Crystal & Space group & Theory & Result \\
\hline
MoCrAs2P2 & Cm & r2SCAN+rVV10 & mean atomic volume 14.7 A^3/atom \\
Rb2MoWBr12 & R-3m & PBEsol & magnetization M 0.12 μB per atom \\
V3CoNi2Si3 & P3m1 & WC & near-Fermi-level density of states (DOS, window half-width ≈ 0.4 eV) 0.855 states/eV per atom \\
K4AuCuAsP & Cm & r²SCAN & conduction-band effective mass 0.37 m0 \\